* NaInSnS4 in I-4: r2SCAN+rVV10 shifted to the HSE06 gap refractive index n (λ → ∞) 2.23, electronic part of the relative permittivity (ε_el) 4.96, refractive index n (λ = 589 nm) 2.34, birefringence Δn at long wavelengths 0.120, optical anisotropy Δn (589 nm) 0.127, Abbe number V_d 14
* Cs2Pu3O6 in C2/m: r²SCAN net magnetization 1.3 μ_B/atom
* Al3Zn2Sr3 in Cmcm: r²SCAN real part ε_1 of the complex permittivity for 633 nm light -0.71, ε_2 at 633 nm 17
* Sr2Pt3InSn4 in P-4m2: r²SCAN density of states at the Fermi level 0.38 per eV per atom